CaTiO3 (space group Imma), phosphorus substituting for oxygen (PO) (4-fold site), site fraction 1/24 by r²SCAN -> substitution energy E_sub 8.08 eV
ordered HfSe1.5Te0.5 (space group Pm), two-dimensional crystal, number of layers: 1 by r²SCAN+D3(BJ) -> cleavage energy Ecl 0.33 J/m2
Fe5Ga3 (space group Cmmm), ruthenium substituting for iron (RuFe) (site 1 of 3), Ru doping level: 20% by PBEsol -> density of states within about 0.4 eV of the Fermi energy 0.826 states/eV per atom, spin polarization near EF -54.68 %, total magnetic moment per cell 9.2 μ_B, highest spin moment of any atom 2.290 μ_B
LuHOSe (space group P21/m), (010) face, 5.8 Å slab by r²SCAN -> conduction band minimum below the vacuum level 2.32 eV
Ga3AlN3P (space group Pm), Zn substituting for Ga (site 1 of 3), 1 in 12 by PET-OMat-S (machine-learned potential) -> substitution energy E_sub 0.67 eV
ScZr3Sb2P2 (space group Cm) by rev-vdW-DF2 -> density of states within about 0.4 eV of the Fermi energy 0.488 states/eV per atom
La5PtZn4 (space group P4/mmm) by optB88-vdW (remark: doubtful: it includes the strain energy of another functional's geometry) -> ΔEf -0.51 eV atom⁻¹
Fe3Al2B2 (space group Cmmm), (110) face, 11.4 Å slab by HSE06 (remark: doubtful) -> work function Φ 4.51 eV